DFT results

With transition-state theory on r2SCAN+rVV10, we obtain for the reaction O-SiMe2Cl* + H2O → O-SiMe2(OH)* + HCl (co-reactant's ligand exchange; following O-H* + SiMe2Cl2 → O-SiMe2Cl* + HCl; the grafted Si is bonded to one O of the surface) on amorphous SiO2 with 4.1 × 10¹⁴ OH groups/cm² (1.45 nm² supercell) (remark: this method missed its lab check on barriers; one patch of a glass that a learned potential made) a base-10 logarithm of the forward reaction rate (s⁻¹ per vacant site) for the gaseous reactant at 1 Torr and 100 °C of -5.9, a base-10 logarithm of the forward reaction rate (s⁻¹ per vacant site) for the gaseous reactant at 1 Torr and 200 °C of -4.5, a base-10 logarithm of the forward reaction rate (s⁻¹ per vacant site) for the gaseous reactant at 1 Torr and 300 °C of -3.6, a base-10 logarithm of the forward reaction rate (s⁻¹ per vacant site) for the gaseous reactant at 1 Torr and 400 °C of -2.9, a log10(k_f/s⁻¹) at 100 °C starting from the adsorbed pre-reaction complex of -2.8 and a log10(k_f/s⁻¹) at 200 °C starting from the adsorbed pre-reaction complex of -0.2.